crystal	case	theory	remark	In 3d XPS binding energy shift vs. the mean over In atoms in the defect-free film [eV]
amorphous InGaZnO4 with a low mass density of 5.53 g cm⁻³	In atom (neighbours O at 2.05, 2.11, 2.16, 2.20, 2.23 and 2.37 Å; nearest metal Zn at 2.97 Å), defect-free, quenched sample 7	LAK ΔSCF on r2SCAN geometries	not checked against measurements; a learned potential made the glass	-0.08